DFT results

Calculations on the Nb-Ir-Rh compound Nb6IrRh (Pm-3, cubic) with vdW-DF2 yield an average DOS within approximately ±0.4 eV of the Fermi level of 0.906 states/eV per atom.
Calculations on rubidium niobium fluoride (RbNbF3) (Pm-3m, cubic) (on the lattice of RbVF3) with hybrid DFT (HSE06) (remark: doubtful: a missing or small moment may come from starting with too little spin, or none) yield an average DOS within approximately ±0.4 eV of the Fermi level of 0.709 states/eV per atom.
Calculations on NiSi2 (nickel disilicide) (Fm-3m, cubic) with r²SCAN+rVV10 yield an average DOS within approximately ±0.4 eV of the Fermi level of 0.269 states/eV per atom.
With TPSS, we obtain for strontium iridium gallium silicide (Sr2Ir2GaSi) (P4mm, tetragonal) an average DOS within approximately ±0.4 eV of the Fermi level of 0.483 states/eV per atom.
With SCAN, we obtain for the Nb-Pd-Pt compound Nb6PdPt (Pm-3, cubic) an average DOS within approximately ±0.4 eV of the Fermi level of 1.044 states/eV per atom.
Calculations on the Fe-Pd-Al compound Fe2PdAl3 (P-3m1, trigonal) with HISS yield an average DOS within approximately ±0.4 eV of the Fermi level of 0.182 states/eV per atom.
With DFT-LDA, we obtain for Nb3VW2 (P3m1) an average DOS within approximately ±0.4 eV of the Fermi level of 1.042 states/eV per atom.
With DFT-LDA, we obtain for the Ti-Au-In compound TiAuIn2 (P4/mmm, tetragonal) an average DOS within approximately ±0.4 eV of the Fermi level of 0.564 states/eV per atom.